First-principles data

Within MACE-MPA-0 (machine-learned potential), the (11-20) surface of SnGe2Se2Te (P3m1) (6.2 Å film) is found to have a surface energy of 0.32 J/m².
Within HSE06@PBE, the (10-10) surface of Pb6SeTe5 (P-3m1) (3.9 Å film) is found to have a calculated smallest direct gap of 0.908 eV.
Within GGA-PBEsol, VPtNi (C2/c, No. 15) is found to have a formation energy of -0.45 eV per atom.
A neutral vacant F site (Va_F) (next to 2 Mn and 1 Zn) in MnZnF4 (Cmmm, No. 65) (periodic cell with 24 atoms) was studied in GGA-PBE (remark: doubtful), where its calculated widest gap near the Fermi level equals 0.847 eV.
Within GGA-PBEsol, Sb incorporated on the Nb sublattice (Sb_Nb) in NbMoCN (P3m1, No. 156) (1 in every 9 substituted) (remark: doubtful: it includes the strain energy of another functional's geometry) is found to have a substitution energy of 5.11 eV.
The (001) surface plane of ordered Ge0.5Si0.5O2 (P21/c, No. 14) (9.4 Å thick film) was studied in HSE06@PBE, where its electron affinity equals 4.05 eV.
A sheet of MnNiCl2Br2 (C2/m) (1 layer) was studied in r2SCAN+rVV10, where its largest spin moment on one atom equals 4.438 μB.
yttrium orthotantalate (P21, No. 4) was studied in GGA-PBEsol (remark: without LO-TO splitting), where its highest zone-center phonon frequency equals 786 cm⁻¹. Experiment gives YTaO4 (M fergusonite (monoclinic)) a highest zone-centre phonon of 825 cm⁻¹ (Raman-active modes only, Raman spectroscopy).
Within LDA, a 2D form of SnBiSbTe4 (R3m, No. 160) (thickness 1 layer) is found to have a formation energy of -0.14 eV per atom.
The (001) surface of GeSi3 (C2/m) (13.4 Å film, hydrogen-capped) was studied in r²SCAN, where its electron affinity equals 3.68 eV.
Within GGA-PBE, Au incorporated on the Cu sublattice (Au_Cu) in HgBa2CuO4 (P4/mmm, No. 123) (1 in every 4 substituted) is found to have a density of states within about 0.4 eV of the Fermi level of 0.090 states/eV per atom.
Within GGA-PBEsol, dipotassium nickel tetrafluoride (Fmmm, No. 69) is found to have a lattice constant a of 5.637 Å, a lattice constant b of 5.638 Å and a lattice constant c of 12.94 Å.